{"compound": "N2O adsorbed on Mo(110) precovered with 8.9 Cl per nm²", "system": "1.12 nm² cell", "method": "optB88-vdW//rev-vdW-DF2", "remark": "the same calculation in rev-vdW-DF2 missed its lab check on clean surfaces; the layer rearranges into a higher form than its reference, and a lower one may exist; an adsorbed state may be short-lived", "adsorption energy (negative if bound) [eV]": -0.98}
{"compound": "Rh(CH₂CHCH₂)₃ on the (211) surface of rhodium precovered with 11.2 hydrogen atoms per nm²", "system": "slab cell with a surface area of 1.78 nm²", "method": "rev-vdW-DF2", "remark": "this method missed its lab check on clean surfaces", "adsorption energy (negative if bound) [eV]": -2.52}
{"compound": "IrCl₃ on the (111) surface of iridium precovered with 15.5 zinc atoms per nm²", "system": "slab cell with a surface area of 1.03 nm²", "method": "optB88-vdW//rev-vdW-DF2", "remark": "the same calculation in rev-vdW-DF2 missed its lab check on clean surfaces; it may split as it lands", "adsorption energy (negative if bound) [eV]": -3.77, "change in adsorption energy from the clean surface (positive if weaker) [eV]": 0.80}